First-principles data

With HSE06 hybrid DFT, we obtain for a (11-20) film of CaAl2Si2 (about 8 Å thick, with Sr for the outermost Ca) an ionization potential of 3.69 eV.
Calculations on CsCl-type cesium bromide(110) surface (space group Pm$\bar{3}$m, cubic) (9.0 Å film) with HSE06@PBE yield an ionization potential of 6.01 eV. Experimentally, CsBr (Pm-3m) has an ionisation energy of 7.29 eV (photoelectric threshold).
Calculations on diamond-cubic germanium(111) surface (space group Fd$\bar{3}$m, cubic) (9.9 Å film, hydrogen-capped) with DFT (PBE) yield an ionization potential of 4.01 eV.
Calculations on ordered AlP$_{0.8}$As$_{0.2}$(100) surface (space group Imm2, orthorhombic) (7.8 Å film) with SCAN yield an ionization potential of 5.96 eV.
Calculations on TlAlPAs(010) surface (space group Pm, monoclinic) (18.7 Å film) with DFT-LDA yield an ionization potential of 5.15 eV.
Calculations on a sheet of Sn3GeS4Se4 with HSE06@PBE (remark: doubtful) yield an ionization potential of 6.43 eV.
Calculations on silicon dioxide(010) surface (space group Cc, monoclinic) (13.2 Å film) with DFT (PBEsol) yield an ionization potential of 6.61 eV. Measurements on SiO2 (amorphous) find an ionisation energy of 9.4 eV.
Calculations on the (0001) surface of hexagonal La2O3 (space group P-3m1) (12.1 Å film) with PBE+D3 yield an ionization potential of 5.49 eV.
With rVV10, we obtain for Ga$_2$AlSb$_3$(100) surface (space group Imm2, orthorhombic) (8.7 Å film) an ionization potential of 4.72 eV.
Calculations on the (11-20) surface of BiSb (space group R3m) (11.2 Å film) with DFT (PBE) yield an ionization potential of 4.41 eV.
Calculations on ordered Sn$_{0.5}$Ge$_{0.5}$O$_2$(100) surface (space group P$\bar{4}$2$_1$m, tetragonal) (4.7 Å film) with DFT-LDA yield an ionization potential of 8.22 eV.
With DFT-LDA, we obtain for a two-dimensional structure of Pt$_3$SSe$_5$ (space group R3, rhombohedral) (2 layers) (remark: doubtful) an ionization potential of 5.30 eV.
With DFT (PBE), we obtain for PbCdSeTe(11$\bar{2}$0) surface (space group R3m, rhombohedral) (4.4 Å film) an ionization potential of 5.23 eV.
With PBE+D4, we obtain for BaSrNF(11$\bar{2}$0) surface (space group R3m, rhombohedral) (7.7 Å film) an ionization potential of 2.14 eV.
With PBE+D3, we obtain for a two-dimensional structure of ε-indium monoselenide (space group P$\bar{6}$m2, hexagonal) (2 layers) an ionization potential of 5.63 eV.
Calculations on the neutral point defect v$_{\mathrm{Se}}$ in a sheet of WSeTe (36-atom cell) with DFT (PBEsol) (remark: doubtful) yield an ionization potential of 5.35 eV.
Calculations on ordered In$_{0.5}$Ga$_{0.5}$Sb(11$\bar{2}$0) surface (space group P3m1, trigonal) (8.9 Å film) with HSE06 hybrid DFT yield an ionization potential of 5.11 eV.
With rev-vdW-DF2, we obtain for a two-dimensional structure of ordered PtS$_{0.5}$Se$_{1.5}$ (space group P2/m, monoclinic) (2 layers) an ionization potential of 4.74 eV.
With DFT (PBE), we obtain for a two-dimensional structure of ordered InSe$_{0.5}$S$_{0.5}$ (space group P$\bar{3}$m1, trigonal) (2 layers) an ionization potential of 5.84 eV.
Calculations on pyrite-type palladium diarsenide(001) surface (6.0 Å film) with DFT (PBE) yield an ionization potential of 4.68 eV.
With DFT (PBEsol), we obtain for the (11-20) surface of Al2PAs (space group R3m) (9.9 Å film) an ionization potential of 5.49 eV.
Calculations on Mg$_2$SnS$_3$(10$\bar{1}$0) surface (space group P$\bar{3}$m1, trigonal) (6.6 Å film) with r2SCAN+D3(BJ) yield an ionization potential of 5.99 eV.
Calculations on the (10-10) surface of wurtzite CdSe (space group P63mc) (18.7 Å film) with optB88-vdW yield an ionization potential of 5.86 eV. Experiment gives CdSe (P63mc) an ionisation energy of 6.65 eV.
Calculations on the neutral point defect v$_{\mathrm{Te}}$ (3-fold site) in a sheet of GeBi$_2$Te$_4$ (28-atom cell) with DFT (PBE) (remark: doubtful) yield an ionization potential of 4.68 eV.